{"compound": "amorphous SiO2 with 4.1 OH/nm²", "system": "band of the bend of OH bonded to Si (mixed with the motion of the slab's own bonds; the higher in wavenumber of 2 such; one mode per cell) at the reacting site before the step O-H* + SiMe3Cl → O-SiMe2Cl* + CH4, in-plane cell area of 1.5 nm²", "method": "r2SCAN+rVV10", "remark": "such values missed their lab check in r2SCAN+rVV10; one small patch, and a learned potential made the glass; less sure, as it couples to atoms that were held", "harm. freq. [cm-1]": 868}
{"compound": "amorphous HfO2 with 6.7 OH/nm²", "system": "band of the O-H stretch of hydrogen-bonded OH bonded to two Hf (the lower in wavenumber of 2 such; one mode per cell) at the reacting site after the step O-H* + MoO2Cl2 → O-MoO2Cl* + HCl, in-plane cell area of 1.2 nm²", "method": "rev-vdW-DF2", "remark": "such values missed their lab check in r2SCAN+rVV10; one small patch, and a learned potential made the glass; the product may have lower forms", "harm. freq. [cm-1]": 3419}
{"compound": "amorphous InGaZnO4 with 6.9 OH per nm²", "system": "band of the bend of OH bonded to Ga and In (the highest in wavenumber of 4 such; one mode per cell) at the reacting site after the step O-H* + O-WF5* → (O)2WF4* + HF (earlier: WF6 binds at O-H and loses F as HF), 1.2 nm² cell", "method": "rev-vdW-DF2", "remark": "such values missed their lab check in r2SCAN+rVV10; one small patch, and a learned potential made the glass; the product may have lower forms", "harm. freq. [cm-1]": 1120}
{"compound": "hydroxylated wurtzite ZnO(0001), with 5.6 bridging OH per nm²", "system": "band of the bend of OH bonded to Hf and Zn (the lower in wavenumber of 2 such; one mode per cell) at the reacting site after the step O-H* + HfCl4 → O-HfCl3* + HCl, 1.1 nm² cell", "method": "r2SCAN+rVV10", "remark": "such values missed their lab check in r2SCAN+rVV10; the slab has an unscreened polarization field; the product may have lower forms", "harm. freq. [cm-1]": 1180, "harmonic frequency ω of the deuterated analog (D for H) [cm-1]": 855}
{"compound": "cubic Y2O3", "space_group": "Ia-3", "system": "Al on Y's site next to a vacancy of O, charge +2, C1 symmetry, local vibrational mode: the 2nd highest of 3, mostly of atoms other than the defect's Al", "method": "DFT (r2SCAN)", "remark": "its lab check passed, but had no case like this; the structure may be metastable in r2SCAN; may lie within the host's longitudinal optical band", "harm. freq. [cm-1]": 654, "¹⁸O-labelled mode wavenumber in the harmonic approximation (label replacing one ¹⁶O at 1.83 Å from the Al of the defect) [cm-1]": 639}
{"compound": "bare Mo(110) surface", "system": "band of the rock of CH2 bonded to two Mo and O (mixed with the twist of CH2 bonded to two Mo and O; one mode per cell) at the reacting site after the step OMe* → H2C=O* + H* (earlier: OMe is adsorbed alone), in-plane cell area of 1.1 nm²", "method": "r2SCAN+rVV10", "remark": "such values missed their lab check in r2SCAN+rVV10; the product may have lower forms", "harm. freq. [cm-1]": 549, "harmonic frequency ω of the deuterated analog (D for H) [cm-1]": 395}
{"compound": "bare Ir(111)", "system": "band of the symmetric N-C stretch of CH3 bonded to N (4 modes per cell) at the reacting site after the step Hf(NMe2)4 → Hf(NMe2)3* + NMe2*, 1.0 nm² cell", "method": "DFT-PBEsol", "remark": "such values missed their lab check in r2SCAN+rVV10; the product may have lower forms", "intensity-weighted average harmonic wavenumber [cm-1]": 955}
{"compound": "wurtzite gallium mononitride", "system": "F(i)-Cd(Ga) associate, charge -1, C1 but nearly Cs symmetry, local vibrational mode: the 4th highest of 8, mostly of atoms other than the defect's F, in a phonon gap", "method": "DFT (r2SCAN)", "remark": "its lab check passed, but had no case like this", "harm. freq. [cm-1]": 510, "harmonic vibrational frequency with one ¹⁴N atom 2.42 Å from the defect's F replaced by ¹⁵N [cm-1]": 498}